According to r2SCAN+rVV10, one Co atom adsorbed on free-standing monolayer graphene with a pentagon-heptagon grain boundary of tilt angle 21.8° (at the site where it adsorbs) has a net atomic charge of Co from Bader analysis of 0.49 e, a Hirshfeld-partitioned spin magnetization on Co of 2.49 μB, a total spin magnetic moment of 2.9 μB and a shortest Co–C distance d$_{min}$ of 2.12 Å.
According to rev-vdW-DF2, Al(CH3)Cl2 adsorbed on Al/Ir-terminated IrAl(110) (remark: this method missed its lab check) has an adsorption energy (negative values indicate binding) of -1.94 eV and an energy of formation from Al(s), CH$_4$(g), HCl(g) and H$_2$(g) of -3.47 eV.
At the PBE0-D3(BJ) level, the gas-phase reaction [Ba(NEt2)2]2 → 2 Ba(NEt2)2 (remark: not checked against measurements) shows a dissociation enthalpy ΔH at 298 K of 190.4 kJ/mol and a reaction entropy ΔS$_r$ (298 K, 1 bar) of 232 J/(mol K).
At the r2SCAN+rVV10 level, the reaction ZrCl* + 3 F* → ZrF3Cl(g) at the added Zr atom (originally bonded to 6 F) on β-ZrF$_4$(100) decorated with a single ZrF$_4$ unit (cell area 1.54 nm²) (remark: not checked against measurements) shows a desorption energy of the volatile etch product of 1.96 eV.
At the ωB97X-D3(BJ) level, gaseous ZrF4(NH3)⁺ (doublet, in loosely held pieces, cation of: amminetetrafluorozirconium) shows a Zr Hirshfeld charge of 1.13 e, a Hirshfeld charge per F atom of -0.23 e, a Hirshfeld spin population on the Zr atom of 0.00 and a Hirshfeld spin population on each F atom of 0.00.
According to r²SCAN, the Σ3 [1$\bar{1}$0] (331)/(5 5 11) asymmetric tilt boundary in fcc rhodium (remark: this method missed its lab check) has a grain-boundary energy γ$_{GB}$ of 0.673 J/m^2 and an excess volume divided by interface area, δV of 0.16 Å.
At the LC-ωPBE-D3(BJ)/SMD//B3LYP-D4 with no outer waters level, the aqueous conversion of [Sr(OH)2(H2O)6] (distorted square antiprismatic, singlet) to [Sr(OH)2(H2O)4] (trigonal prismatic, singlet) (stoichiometry completed with H₂O(l)) (remark: not checked against measurements) shows a Gibbs energy change under standard-state conditions at 25 °C of 5.7 kJ/mol.
At the r2SCAN on r2SCAN+rVV10 geometries level, a surface Mo atom (bonded to 10 Mo, and to Si and C of the adsorbate; 0.1 Å above the adsorbate-free surface's top heavy atom) beside the adsorbed product of the step SiMe3* → SiMe2* + Me* (earlier: SiMe3(NMe2) dissociates at its bond to NMe2) on clean Mo(110) surface (adsorption density 0.89 nm⁻²) (remark: the product may have lower forms) shows a Q$_{Bader}$ of Mo (ground state) of 0.12 e and a QTAIM charge of Mo in the presence of the core hole, including the hole's charge of -0.33 e.
At the r2SCAN+rVV10//rev-vdW-DF2 level, the reaction cyclo[C(CH3)(SiI2)CHCHCHCH]* → cyclo[C(CH3)(SiI)CHCHCHCH]* + I* on Si-terminated PtSi(011) (axes b < a < c) (remark: not checked against measurements) shows a surface reaction energy ΔE, each adsorbate in its own cell of -0.25 eV.
According to r2SCAN+rVV10, the reaction Si-N + CH3OH → Si-OCH3 + H-N of one molecule with one Si-N bond in hydrogenated amorphous silicon nitride (SiN:H) with 20% H (modelled as Si44N62H26) (at one 1.79 Å bond picked for a low transition state, with the attacked Si bonded to 1 H and 3 N, and the leaving N to 1 H and 2 Si at angles of 119° and 126° to the bond, with the molecule beside it, before it reacts) (remark: the glass is a bond-switching model) has a net charge on the attacked Si by Bader partitioning of 3.00 e, a Bader charge q(N) of the leaving atom of -1.94 e, a partial charge (Bader) on the molecule's O of -1.21 e and a Bader charge on the transferred H atom of 0.63 e.
According to ωB97M(2)//PBE0-D3(BJ), the gas-phase reaction InI3 + HF → InFI2 + HI (remark: not checked against measurements) has an enthalpy change of the reaction at 298 K of 84.5 kJ/mol.
According to ωB97M-V//ωB97X-D3(BJ), the gas-phase dissociative electron attachment e⁻ + MoCpH(CO)2 → MoH(CO)2⁻ + Cp (remark: not checked against measurements; a ground state's spin is unsure) has a thermodynamic energy threshold E$_{thr}$ at 0 K of 2.83 eV.
At the transition-state theory on HSE06-D3(BJ)//r2SCAN+rVV10 level, the reaction Hf(NMe2)4 → HfC8H24N4(H)* (in which the surface's O-H bond parts, with what it took from the surface in brackets; Hf(NMe2)4 = tetrakis(dimethylamido)hafnium) at a full inhibitor layer of pivalic acid (bound by tBuCOOH + OH* → C5H9O2* + H2O; 3.3 per nm²), less one molecule per cell, on amorphous HfO2 with 6.7 OH per nm² (1.19 nm² cell, gas at 10 Pa) (remark: not checked against measurements; an unconfirmed saddle; one patch of a glass that a learned potential made; with estimated vibrations) shows a lg(k/s⁻¹) for the reaction starting from the adsorbed state, 250 °C of 2.1.
According to harmonic transition-state theory on optB88-vdW//rev-vdW-DF2, the reaction Mo((CH3)3CN)2(N(CH3)2)2* → Mo((CH3)3CN)(N(CH3)2)2* + (CH3)3CN* on Mo/N-terminated β-Mo2N(001) (remark: the same calculation in rev-vdW-DF2 missed its lab check on barriers; the program warned about an electronic state) has a log10 of the forward rate constant in s⁻¹ at 200 °C of 0.6, a log10 of the forward rate constant in s⁻¹ at 300 °C of 2.8, a log10 of the forward rate constant in s⁻¹ at 400 °C of 4.4, a log10 of the reverse rate constant in s⁻¹ at 300 °C, per site at unit coverages of 0.9 and a log10 of the reaction probability per incident gas molecule at 300 °C of 0.0.
At the DD-PBE0 on HSE06 geometries level, C on Si's site next to S on Si's site in diamond cubic Si (Fd-3m) (charge +1, spin 1/2, about C3v symmetry, nucleus: C with 3 Si at 1.91 Å, part of the defect and with the most spin) (remark: sensitive to the k-mesh; rough, as it's sensitive to the k-mesh) shows an A$_{iso}$(¹³C) of 50.8 MHz and a ¹³C anisotropic hyperfine parameter b (A∥ = a + 2b) of 41.0 MHz.
At the ωB97M-V/SMD//B3LYP-D4 with no outer waters level, the aqueous equilibrium [Ce(H2O)9]⁴⁺ + C2O4²⁻ ⇌ [Ce(C2O4)(H2O)6]²⁺ + 3 H2O (ligand, in any protonation state: oxalate) (remark: this method missed its lab check; the method's mean absolute error on like measurements is 8.1 log units) shows a log stability constant (log₁₀ K) at 25 °C of 26.8 and a standard reaction free energy ΔG° at 25 °C of -153.0 kJ/mol.